Simulation summary

gas-phase reaction Ru(cyclo[CHCHCHCHN])(EtCp) + Si(O)(OSiH3)3 → Ru(cyclo[C(CHCH3)CHCHCHCH])(cyclo[CHCHCHCHN]) + Si(OH)(OSiH3)3, second reactant: a molecular model of a non-bridging oxygen, which is an Si-O radical; surface modeled: silica by ωB97X-D3(BJ) => Hirshfeld charge of Ru in the first product 0.31 e, O-H distance (new bond, second product) 0.96 Å, Mayer bond order between the newly bonded O and H atoms in the second product 0.93, Hirshfeld partial charge on O at the reaction center of the second product -0.31 e